With SCAN, we obtain for the neutral Se vacancy (next to 2 Ag and 1 Se) in AgCsSe4 in P2_12_12_1, orthorhombic (pure-element reservoirs, 24-atom supercell) (remark: doubtful: it includes the strain energy of another functional's geometry) an E_f of 0.68 eV.
With r2SCAN, we obtain for MnCaOS in Cmc2_1, orthorhombic (remark: not the ground state) a maximum local spin moment of 4.057 μ_B.
With SevenNet-0 (machine-learned potential), we obtain for La4Al2O in I4/mmm an E_form of -1.03 eV per atom.
Calculations on Nb substituting for Hf (next to 3 C and 3 N) in Hf2ZrC2N in P3m1 (1 in 8) with MACE-MPA-0 (machine-learned potential) yield a substitution energy E_sub of 1.36 eV.
Calculations on Ca3SrSe4 in Imma, orthorhombic with PET-OMat-S (machine-learned potential) yield an elastic Debye temperature θ_D of 304.7 K.
Calculations on PdInPb in Ima2 with r2SCAN yield an E_form of -0.33 eV per atom.
With HSE06, we obtain for Sn2SiN4 in Imma, orthorhombic a calculated bandgap of 2.16 eV.
With r2SCAN, we obtain for a neutral Cu-on-Rh antisite in InCu2Rh in I-4m2, tetragonal (periodic cell with 32 atoms) an average nearest-neighbor outward relaxation at the defect site of -0.020 angstrom and a displacement d_max of the most displaced host atom of 0.041 angstrom.
Calculations on a neutral H interstitial in Sc2PBi in R-3m, rhombohedral (pure-element reservoirs, 28-atom supercell) with HSE06 (remark: doubtful: it includes the strain energy of another functional's geometry) yield an E_f of 0.72 eV.
With EAM (force field), we obtain for MoTi4 in P2_1/m, monoclinic (remark: doubtful: it relaxed to a cell whose proportions differ from the given one's by over 8%) a lowest Γ-point phonon frequency excluding acoustic modes (imaginary reported as negative) of 77.81 cm-1.
With PBEsol, we obtain for a neutral N interstitial in Ga3Pt4MnCa2 in P-4m2, tetragonal (periodic cell with 30 atoms) (remark: doubtful: the result may have an error that comes from the set-up or the analysis) a maximum local spin moment of 3.596 μ_B.
Calculations on a slab cut parallel to the (100) plane of PdTi (thickness ~11 Å, Au replacing the outermost Pd atoms) with HSE06 yield a WF of 4.69 eV.